| Formula | Space group | Case | Theory | Remark | Result |
|---|---|---|---|---|---|
| GaInS2(010) slab | C2/c | film 11.9 angstroms in thickness | WC | - | E_vac − E_VBM 5.66 eV |
| Ir3TaSi2 | P4/mmm | - | MACE-MPA-0 (machine-learned potential) | - | elastic tensor component C44 67.41 GPa; Voigt-Reuss-Hill Poisson ratio ν_VRH 0.373; polycrystalline P-wave velocity 5.189 km/s; S-wave velocity of the polycrystalline material 2.335 km/s; Debye temperature from elastic constants 325.3 K |
| Fe3Ni | Immm | (010) surface, 9.8 Å film | mBEEF | doubtful: it includes the strain energy of another functional's geometry | surface formation energy 2.13 J m⁻² |
| Ti7C2N5 | C2/m | substitutional P impurity at the N site (PN) (site 2 of 3), dopant: P, 20% | MS2 | - | density of states N(E) averaged over approximately EF ± 0.4 eV 0.392 states/eV per atom |